| Formula | Symmetry | Method | Result |
|---|---|---|---|
| monoclinic YSb3Se6 | P21/m, monoclinic | r²SCAN+rVV10 | ρ 5.40 g/cm^3; ΔE vs. competing phases 28 meV atom⁻¹; cohesive energy per atom 3.63 eV atom⁻¹ |
| orthorhombic ZnPtSrBa | Amm2, orthorhombic | r2SCAN | ρ 6.58 g/cm^3; ΔE vs. competing phases 40 meV atom⁻¹; cohesive energy per atom 3.34 eV atom⁻¹; density of states at the Fermi level 0.58 per eV per atom |